DFT results

r²SCAN+rVV10 gives RuAs4 (space group C2/c) an energy above competing phases of 47 meV/atom.
r2SCAN gives Y3O (space group R-3c) a shear modulus of 35 GPa and a Young's modulus of 91 GPa.
r2SCAN gives CaTm5MgS8 (space group Immm) (remark: 4f moments left out) a net moment of 0.0 μB/atom.
r2SCAN predicts that Zr4ON3 (space group Pm-3m) has a bulk modulus of 254 GPa.
r²SCAN+DMFT at 600 K with no U on the anions, paramagnetic, at long wavelengths gives pyrochlore Lu2V2O7 (space group Fd-3m) a long-wave refractive index by DMFT of 2.58.
Boltzmann transport with scattering in proportion to the density of states (r²SCAN's bands fitted to HSE06's, with spin-orbit coupling) gives zirconium monotelluride (ZrTe) (space group P-6m2) a Seebeck coefficient without doping at 600 K, with scattering in proportion to the density of states of 64 μV/K, a Seebeck coefficient with 10²⁰ electrons per cm³ at 600 K, with scattering in proportion to the density of states of 74 μV/K and a Seebeck coefficient with 10²⁰ holes per cm³ at 600 K, with scattering in proportion to the density of states of 50 μV/K.
r2SCAN predicts that TiSnO4 (space group Pbca) has an energy of formation of -2.6 eV/atom.
r2SCAN predicts that ZrNbAl6 (space group P4/mmm) has a density of 4.33 g/cm³, an energy above competing phases of 22 meV/atom, a cohesive energy of 4.69 eV/atom and a states at Fermi level of 0.22 per eV per atom.